{"compound": "GeH2Br + Br⁺ + 2e⁻ channel in the electron ionization of gas-phase GeH2Br2", "method": "r²SCAN-D4//ωB97X-D3(BJ)", "remark": "not checked against measurements", "thermochemical threshold E_th(0 K) [eV]": 15.22}